Task: estimate the r2SCAN result for Mg$_{3}$In$_{3}$Sn (#176).
Answer: interband contribution to ε$_{2}$ at 0.5 eV 264, interband contribution to ε$_{2}$ at 0.75 eV 155, interband contribution to ε$_{2}$ at 1 eV 93, interband contribution to ε$_{2}$ at 1.25 eV 56, interband contribution to ε$_{2}$ at 1.5 eV 35 and interband contribution to ε$_{2}$ at 2 eV 14

Task: estimate the r²SCAN+rVV10 result for barium triflate (#15).
Answer: 5p orbital population per Ba atom (occupied states) 6.0, occupied Ba 5p band centre relative to the VBM -9.90 eV, 2p orbital population per C atom (occupied states) 1.6, occupied C 2p band centre relative to the VBM -7.62 eV, 3p orbital population per S atom (occupied states) 1.6 and occupied S 3p band centre relative to the VBM -6.05 eV

Q: What does r2SCAN give for Au2Zn3 (Cmcm)?
A: The mean atomic volume is 15.3 Å³ per atom.

Task: estimate the r2SCAN result for Au2ZnSn (Pmmn) (remark: elastically unstable).
Answer: theoretical density 11.9 g/cm³

Q: What does r2SCAN give for Ru5Ga6 (Immm)?
A: The bare conduction-electron plasma energy E$_{p}$ is 4.28 eV, the smallest principal Drude plasma energy ħω_p is 3.68 eV, the position of the lowest plasmon resonance is 19.98 eV, the −ε$_{1}$/ε$_{2}$ at 633 nm is 0.27, the fraction of incident sunlight absorbed by an opaque specimen is 42 % and the visible transmittance T$_{vis}$ at a film thickness of 10 nm is 33 %.

Task: estimate the HSE06 result for Ba$_{4}$SnTe$_{5}$ (#79).
Answer: calculated direct gap E$_{g}$^dir 2.46 eV, calculated band gap with SOC 2.12 eV and calculated lowest direct energy gap with spin–orbit effects 2.36 eV

Task: estimate the r2SCAN result for BiRhSbO6 (P-31c).
Answer: abs(C$_{Q}$) for O 6.23 MHz and highest ν$_{NQR}$(O) 1.86 MHz

Q: What does r²SCAN+rVV10 give for W$_{3}$Te$_{2}$Se$_{4}$ (#156)?
A: The E above hull is 50 meV/atom, the atomization energy per atom is 4.95 eV per atom, the theoretical density is 9.04 g/cm³ and the E$_{form}$ (SOC) is -0.371 eV per atom.

Q: What does r2SCAN give for La2Pd9Sn4 (P-3m1)?
A: The N_5d(E$_{F}$) of La in states/(eV·La atom) is 0.73, the N_4f(E$_{F}$) of La in states/(eV·La atom) is 0.064, the N_4d(E$_{F}$) of Pd in states/(eV·Pd atom) is 0.28, the N_5s(E$_{F}$) of Sn in states/(eV·Sn atom) is 0.056 and the N_5p(E$_{F}$) of Sn in states/(eV·Sn atom) is 0.55.

Q: What does r²SCAN+rVV10 give for Cu2NpCl6 (P21/c)?
A: The nearest-neighbour bond length d(Cu–Cl) is 2.24 Å and the nearest-neighbour bond length d(Np–Cl) is 2.61 Å.

Q: What does r²SCAN+rVV10 give for Y$_{2}$SbP (#166)?
A: The average Bader volume per Y atom is 15.9 Å^3, the average Bader volume per Sb atom is 39.5 Å^3 and the average Bader volume per P atom is 32.4 Å^3.

Task: estimate the r²SCAN+rVV10 result for NaCuI$_{2}$Br$_{6}$ (#2).
Answer: electron effective mass 1.80 m₀

Task: estimate the r2SCAN result for CaAu$_{4}$Sn$_{12}$ (#204).
Answer: density of states at the Fermi level with spin-orbit coupling 0.37 per eV per atom

Task: estimate the r2SCAN result for TaNb$_{6}$Pt (#38).
Answer: second-order elastic constant C$_{44}$ 51.6 GPa, second-order elastic constant C$_{55}$ 61.5 GPa and second-order elastic constant C$_{66}$ 87.5 GPa

Task: estimate the r2SCAN result for TaCo$_{2}$Ir (#119).
Answer: mean atomic volume 13.3 Å³ per atom

Task: estimate the HSE06 result for RbVTe$_{2}$ (#15).
Answer: calculated direct gap E$_{g}$^dir 0.76 eV